Simulation summary

Q: What does LAK ΔSCF on r2SCAN geometries give for an In atom (with a share of the trapped electrons; neighbours O at 2.09, 2.27, 2.28 and 2.39 Å; nearest metal Zn at 2.77 Å; 1.59 Å from the defect) at an O vacancy (charge 0; the missing O was bonded to 1 In, 1 Ga and 2 Zn; nearest metals In at 1.6 Å, Zn at 1.8 Å, Ga at 2.3 Å, Zn at 2.8 Å and Ga at 3.4 Å) in amorphous InGaZnO4 generated with a cooling rate of 270 K/ps (remark: not checked against measurements; a learned potential made the glass)?
A: The In 3d core-level binding energy shift relative to the In average in the defect-free film is -0.32 eV.

Q: What does optB86b-vdW give for 2L H-MoTe2 (parallel, AbA BcB → AbA CaC sliding) (anion sites in capitals, lowest plane first, at a biaxial strain of +2%) (remark: not checked against measurements; sensitive to the choice of valence shells)?
A: The interlayer binding energy per unit area is 24.59 meV Å⁻², the energy barrier for interlayer sliding is 24.71 meV per unit cell, the sliding energy barrier per unit area is 2.216 meV Å⁻² and the maximum interlayer shear stress is 543 MPa.